a-Ti₀.₈₈Ta₀.₁₂O₂.₀₆ was studied in r2SCAN+rVV10 (remark: a learned potential made the glass), where its clamped-ion relative permittivity equals 5.49 and its static dielectric constant κ equals 31.4. Within r2SCAN+rVV10, a-La₀.₈₈Ti₀.₁₂O₁.₅₆ (remark: a learned potential made the glass) is found to have a clamped-ion relative permittivity of 4.39 and a static dielectric constant κ of 27.0.